DFT results

We ran r2SCAN ΔSCF on r2SCAN+rVV10 geometries on a C atom (bonded to 3 H and Si; one of 3 alike) of intact adsorbed SiHMe3 on clean TiN(100) (surface coverage 0.86 nm⁻²) (remark: not checked against measurements) and found that its initial-state part of the C 1s shift (relative to C bonded to 3 H and Si in gaseous SiHMe3, after adding the adsorbate-free surface's work function) is 0.60 eV.
We ran r2SCAN ΔSCF on r2SCAN+rVV10 geometries on a C atom (in C11H24HfN3, which has no bond to the surface; bonded to 3 H and N; 7.1 Å above the adsorbate-free surface's top heavy atom; one of 5 alike) of reacted HfCp(NMe2)3 (turned into C11H24HfN3 (with H from the slab, with no bond to the surface)) on Ru(0001), with a full layer of H in fcc hollows (coverage 0.99 per nm²) (remark: not checked against measurements; other products may be lower) and found that its initial-state part of the C 1s shift (relative to C bonded to 3 H and N in gaseous HfCp(NMe2)3, after adding the adsorbate-free surface's work function) is 2.53 eV.
We ran r2SCAN ΔSCF on r2SCAN+rVV10 geometries on a C atom (bonded to 2 H and 2 C; one of 2 alike) of intact adsorbed (benzene)(1,3-cyclohexadiene)ruthenium on Mo(110) surface with a 1/2 ML (2×1) oxygen overlayer in threefold sites (surface coverage 0.89 nm⁻²) (remark: not checked against measurements; partly dissociated, with a bond stretched by over 18%; at best metastable, as a reacted form is lower) and found that its initial-state part of the C 1s shift (relative to C bonded to 2 H and 2 C in gaseous Ru(C6H6)(chd), after adding the adsorbate-free surface's work function) is 1.74 eV.
When a C atom (in C5MoO5; bonded to O and Mo; one of 5 alike) of reacted Mo(CO)6 (split into C5MoO5 (on Si) and CO (on Si)) on bare Si(100), with buckled dimers (p(2×2)) (coverage 0.85 per nm²) is calculated with r2SCAN ΔSCF on r2SCAN+rVV10 geometries (remark: not checked against measurements; other products may be lower), the initial-state part of the C 1s shift (relative to C bonded to O and Mo in gaseous hexacarbonylmolybdenum) is 0.16 eV.
When a C atom (in CHO2; bonded to H and 2 O) of reacted HCOOH (split into CHO2 (on Hf) and H (on O)) on bare, unpassivated (-111) surface of the monoclinic polymorph of HfO2 (surface coverage 0.76 nm⁻²) is calculated with r2SCAN ΔSCF on r2SCAN+rVV10 geometries (remark: not checked against measurements; other products may be lower), the initial-state part of the C 1s shift (relative to C bonded to H and 2 O in gaseous HCOOH) is 0.62 eV.
When C on O's site next to Cl on O's site in beta-Ga2O3 (space group C2/m) (charge +1, on the O site with 3 Ga at 1.84 to 1.94 Å, atom: C with 1 O at 1.61 Å and 3 Ga at 1.94 to 1.95 Å, part of the defect) is calculated with r2SCAN ΔSCF (remark: such values missed their lab check), the C 1s initial-state CLS vs. C_i (q = +4) is -6.89 eV.
When a C atom (bonded to 2 H and 2 C; one of 2 alike) of intact adsorbed (1,3-cyclohexadiene)(methylcyclopentadienyl)iridium on O-covered Ir(111) (0.25 ML, fcc sites, 2×2) (surface coverage 0.98 nm⁻²) is calculated with r2SCAN ΔSCF on r2SCAN+rVV10 geometries (remark: not checked against measurements), the initial-state part of the C 1s shift (relative to C bonded to 2 H and 2 C in gaseous Ir(MeCp)(chd), after adding the adsorbate-free surface's work function) is 1.84 eV.